Computed values

| Crystal | Space group | Theory | Result |
|---|---|---|---|
| MgNiO2 | R-3m | AM05 | largest local magnetic moment (spin contribution) 1.516 μB |
| MgCoTi2O6 | R3 | GGA-PBE | largest local magnetic moment (spin contribution) 2.421 μB; mixing enthalpy with respect to R-3 CoTiO3 and R-3 MgTiO3 5.214 meV/atom |